{"compound": "one N atom on free-standing graphene with a divacancy", "method": "HSE06-D3(BJ) on r2SCAN+rVV10 geometries", "remark": "barely checked against measurements", "binding energy (at its deepest site, against the free atom, positive if bound) [eV]": 7.41, "energy relative to ½ N2 (at its deepest site) [eV]": -2.54, "energy relative to an adatom on the pristine sheet (at its deepest site) [eV]": -7.00}
{"compound": "reaction Ni(tmeda)Cl2* → Ni(tmeda)Cl* + Cl* on Ni/Si-terminated NiSi(111) precovered with 5.2 CH3 per nm²", "system": "1.54 nm² cell, tmeda: tetramethylethylenediamine", "method": "rev-vdW-DF2", "remark": "this method missed its lab check on clean surfaces' barriers; DFT didn't follow the whole path; it binds differently on the clean surface", "energy of the transition state less that on the clean surface, both relative to the gas [eV]": 2.48}
{"compound": "Sn-substituted AlAs (F-43m, Al-site dopant fraction 6.25%, dopant concentration 1.4×10²¹ cm⁻³)", "system": "neutral dopants arranged periodically, cell fixed to the undoped r2SCAN cell", "method": "r2SCAN", "remark": "not checked against measurements", "change from spin-orbit coupling in the Fermi level's depth in the band (undoped host with as many electrons in rigid bands) [eV]": 0.000}
{"compound": "In in place of one Si atom 0.7 Å below the Si/Ti-terminated TiSi(210) surface", "system": "axes b < c < a, In relaxes off the site", "method": "rev-vdW-DF2", "remark": "this method missed its lab check on pure metals", "substitution energy (In taken from gaseous InH3 minus 3/2 H2, Si returned to solid Si) [eV]": -0.58, "segregation energy (from the like site 5.0 Å deep, negative if this site is favored) [eV]": -0.74}
{"compound": "Hf0.5Zr0.5O2 (polar orthorhombic Pca2₁) doped with Lu on 6.25% of the cation sublattice and charge-balanced by vacancies on 1.56% of O sites", "system": "(111) thin film, in-plane biaxial strain -2%, one Hf15Zr15Lu2O63 quasirandom supercell, homogeneous ferroelectric switching with the path passing through the tetragonal polymorph", "method": "r2SCAN+rVV10", "remark": "not checked against measurements", "switching barrier [meV per formula unit]": 42.3, "energy of the reversed state relative to the start, with the dopants left in place [meV per formula unit]": 12.4, "spontaneous polarization (half the charge switched along c) [μC/cm²]": 52.7, "spontaneous polarization (normal to the film) [μC/cm²]": 31.4}
{"compound": "Pca2_1 HfO2(111) ferroelectric capacitor with Au(111) electrodes under short-circuit boundary conditions", "system": "t_FE = 6 cation layers, Au (fcc) strained to the FE, abrupt interfaces, single domain, P referenced to Fm-3m fluorite", "method": "LDA on r2SCAN+rVV10 geometries", "remark": "the same calculation in r2SCAN+rVV10 missed its lab check; the electrode is strained by up to 7.7%; an electrode reconstructed; includes any change in the interface's bonding", "change in the electron barrier on polarization switching (pointing away from the electrode minus toward it) [eV]": 0.51}
{"compound": "isolated slab with 6 metal-atom layers built from bulk P42/nmc ZrO2 in the (101) orientation", "system": "hkl with respect to a = 3.6 Å, b = 3.6 Å, c = 5.2 Å, bare surfaces, 1 Sn on Zr sites per 45 Å² supercell, dopants in cation layer 2 from the surface", "method": "r2SCAN on r2SCAN+rVV10 geometries", "remark": "the same calculation in r2SCAN+rVV10 missed its lab check", "segregation energy from the film's middle (negative if favorable) [eV per Sn]": -0.037}
{"compound": "β-Ga2O3", "system": "nearest-neighbor V(Ga)–Mg(Ga) pair, on the 4-fold O-coordinated Ga site (mean Ga–O 1.84 Å) and the 6-fold O-coordinated Ga site (mean Ga–O 2.00 Å), magnetic moment 1 μB in the +1 charge state and 2 μB in the 0 state, metastable configuration for charges +1 and 0", "method": "HSE06", "remark": "the same atoms are lower as another defect; may be a broken-symmetry spin state; one charge is never the lowest (negative U); the pair isn't bound at some charges; such energies were too low in their lab check", "vertical emission energy if radiative (electron capture at charge +1) [eV]": 1.97, "vertical photoionization energy (electron release from charge 0) [eV]": 4.19}
{"compound": "h-BN-like GaN with 33.3% Lu substitution on the cation sublattice, layers constrained to be planar", "system": "epitaxially strained to the (0001) plane of the wurtzite phase at 0% biaxial strain, single Ga32Lu16N48 SQS", "method": "HSE06 on r2SCAN+rVV10 geometries", "remark": "not checked against measurements", "highest filled level relative to the wurtzite film's (aligned at the anions) [eV]": 0.72, "lowest empty level relative to the wurtzite film's (aligned at the anions) [eV]": 0.21}
{"compound": "InAlP2 (P-4m2) with 3.12% of the P sites occupied by S (6.8×10²⁰ cm⁻³)", "system": "ordered alloy, neutral dopants in a periodic supercell, undoped r2SCAN lattice parameters, without SOC", "method": "TASK on r2SCAN geometries", "remark": "the same calculation in HSE06 missed its lab check; the band edge that is followed isn't the host's outermost in this method", "calculated change in the band gap (undoped host with as many electrons in jellium) [eV]": -0.033}
{"compound": "WN", "space_group": "Pm-3m", "system": "Fe(W), element-rich limits at μ_i = μ_i(pure element) or where a vacancy formation energy reaches zero, other compounds neglected", "method": "PBEsol on r2SCAN geometries", "remark": "not checked against measurements", "solution energy (W-rich, Fe from bulk Fe) [eV]": 1.76, "solution energy (N-rich, Fe from bulk Fe) [eV]": 0.67}
{"compound": "baddeleyite-type HfO2", "system": "nearest-neighbor Y(Hf)–N(O) pair, charge -1, spin 1/2, on the O site with 4 Hf at a mean 2.20 Å, about C1 symmetry, nucleus: Y with 6 O at 2.14 to 2.32 Å and 1 N at 2.45 Å, part of the defect, 2.45 Å from the atom with the most spin", "method": "PBEsol on HSE06 geometries", "remark": "this charge is never the stable one; the isotropic part lacks core polarization", "isotropic ⁸⁹Y hyperfine coupling a [MHz]": -9.61, "axial ⁸⁹Y hyperfine coupling b (A∥ = a + 2b) [MHz]": -5.78}
{"compound": "F diffusing outward at the Mo/Si-terminated (110) surface of MoSi2 in its tetragonal form", "system": "θ = 1.9 F atoms nm⁻², segregation from the preferred site 2.15–4.3 Å deep to the preferred surface site", "method": "r2SCAN+rVV10 on rescaled rev-vdW-DF2 geometries", "remark": "not checked against measurements; metastable, as a structure with a displaced host atom lies over 1 eV lower; the saddle leads to a state with a displaced host atom; not the effective barrier, as the route passes a lower minimum that would trap the atom", "energy of the saddle point relative to the starting site (without zero-point energy) [eV]": 0.09}
{"compound": "an extra Be atom in fluorosilicate glass (SiOF) with 7% F", "system": "charge 0, mean over cells", "method": "PBEsol on r2SCAN geometries", "remark": "not checked against measurements; the glass is a bond-switching model; charge or spin leaves the guest in some cells; a lower path may be missing", "barrier to migrate 10 Å from its lowest site [eV]": 3.31}
{"compound": "amorphous mixed oxide of indium, gallium and zinc in the atomic proportions 3:2:1", "system": "Ga atom (bonded to 4 O; 3.92 Å from the defect) at interstitial H (charge -1; as a hydroxyl; nearest metals Ga at 2.3 Å, Ga at 2.6 Å, Zn at 2.6 Å, Ga at 2.7 Å and In at 2.9 Å)", "method": "HSE06 on r2SCAN geometries", "remark": "such values missed their lab check; a learned potential made the glass; it may ionize in a larger cell; metals trap two of the electrons, and in HSE06 such forms are almost never as stable as charge +1", "quadrupole coupling C_Q of ⁷¹Ga [MHz]": -22.0}
{"compound": "hydroxyl-covered monoclinic ZrO2(-111) with a bridging OH density of 4.5 × 10¹⁴ cm⁻²", "system": "N atom (in C6H16HfN2; bonded to 2 C and Hf, and to Zr of the surface) of the adsorbed product of the step O-H* + O-Hf(NEtMe)3* → (O)2Hf(NEtMe)2* + HNEtMe (earlier: Hf(NEtMe)4 binds at O-H and loses NEtMe as HNEtMe), surface concentration Γ = 0.75 nm⁻²", "method": "r2SCAN ΔSCF on r2SCAN+rVV10 geometries", "remark": "its lab check passed, but had no case like this; the product may have lower forms", "core-level N 1s binding energy (from the vacuum level of the adsorbate-free surface, calibrated to one measured line) [eV]": 402.45}